Simulation summary

Si_i in amorphous Zr$_{41}$Si$_{11}$N$_{48}$, starting positions at the largest voids, after relaxation, mean over sites; r²SCAN (remark: a learned potential made the glass); Bader charge of Si at rest 0.28 e; V$_B$(Si), relaxed site 17.4 Å³; on-site magnetic moment of silicon in its relaxed configuration 0 μ_B; separation of the silicon atom from its closest neighbor in the relaxed state 2.07 Å
zincblende InP (F$\bar{4}$3m), N$_{\mathrm{P}}$-Si$_{\mathrm{In}}$ complex, charge +1, atom: Si with 1 N at 1.79 Å and 3 P at 2.34 Å, part of the defect; r²SCAN; QTAIM atomic charge of Si in the ground state 2.10 e
O-covered Mo(110) (0.50 ML, threefold sites, 2×1), Si atom (in SiH3; bonded to 3 H, and to O of the surface) of the adsorbed product of the step SiH3(NiPr2) → SiH3* + NiPr2*, areal coverage of 0.89 per square nanometer; r2SCAN on r2SCAN+rVV10 geometries (remark: the product may have lower forms); atoms-in-molecules (AIM) charge on Si in the ground state 2.75 e; final-state Bader charge of Si, including the core-hole charge 2.07 e; core-hole-induced increase in the adsorbate's Bader electron count (overestimates CT) 0.60
hydroxylated monoclinic HfO2(-111), with 2.3 terminal OH, 2.3 bridging OH and 2.3 H2O per nm², Si atom (bonded to 3 C and Cl) of intact adsorbed SiMe3Cl, coverage 0.76 per nm²; r2SCAN on r2SCAN+rVV10 geometries; atoms-in-molecules (AIM) charge on Si in the ground state 2.79 e; final-state Bader charge of Si, including the core-hole charge 1.88 e; core-hole-induced increase in the adsorbate's Bader electron count (overestimates CT) 0.09
monoclinic Ga$_2$O$_3$, Be$_{\mathrm{Ga}}$-Si$_{\mathrm{Ga}}$ complex, charge 0, on the Ga site with 4 O at 1.84 to 1.87 Å, atom: Si with 4 O at 1.64 to 1.67 Å, part of the defect; r²SCAN; QTAIM atomic charge of Si in the ground state 3.20 e
pristine (001) facet of C54-type TiSi$_2$, surface Si atom (bonded to 2 Si and 3 Ti, and to S of the adsorbate; 0.1 Å below the adsorbate-free surface's top heavy atom) beside reacted SOCl2 (split into S (on Si and Ti), O (on Si and Ti) and 2 × Cl (on Ti)), areal coverage of 0.64 per square nanometer; r2SCAN on r2SCAN+rVV10 geometries (remark: the thin slab distorts; the surface is metastable, as it has a lower form; other products may be lower); atoms-in-molecules (AIM) charge on Si in the ground state 0.06 e; final-state Bader charge of Si, including the core-hole charge -0.73 e
bare β-Si$_3$N$_4$ (0001) surface, Si atom (in C6H14NSi; bonded to 2 H and N, and to N of the surface) of reacted SiH3(NiPr2) (split into C6H14NSi (on N and Si), H (on Si) and 2 × H (on N)), areal coverage of 0.67 per square nanometer; r2SCAN on r2SCAN+rVV10 geometries (remark: the surface is metastable, as it has a lower form; other products may be lower); atoms-in-molecules (AIM) charge on Si in the ground state 2.85 e; final-state Bader charge of Si, including the core-hole charge 2.35 e; core-hole-induced increase in the adsorbate's Bader electron count (overestimates CT) 0.38
amorphous SiO$_2$ bearing 2.1 trimethylsiloxy (OSiMe3) groups and 2.1 OH per nm², surface Si atom (bonded to O and 2 C, and to O of the adsorbate; 1.9 Å below the adsorbate-free surface's top heavy atom) beside reacted benzaldehyde (turned into C8H9O (with CH3 from the slab, on Si)), areal coverage of 0.69 per square nanometer; r2SCAN on r2SCAN+rVV10 geometries (remark: one small patch, and a learned potential made the glass; the surface is metastable, as it has a lower form; other products may be lower); atoms-in-molecules (AIM) charge on Si in the ground state 2.99 e; final-state Bader charge of Si, including the core-hole charge 2.60 e
bare TiN (100) substrate, Si atom (in SiH2; bonded to 2 H, and to N of the surface) of the adsorbed product of the step SiH3* → SiH2* + H* (earlier: SiH3(NiPr2) dissociates at its bond to NiPr2), areal coverage of 0.86 per square nanometer; r2SCAN on r2SCAN+rVV10 geometries (remark: the product may have lower forms); atoms-in-molecules (AIM) charge on Si in the ground state 1.47 e; final-state Bader charge of Si, including the core-hole charge 0.98 e; core-hole-induced increase in the adsorbate's Bader electron count (overestimates CT) 0.91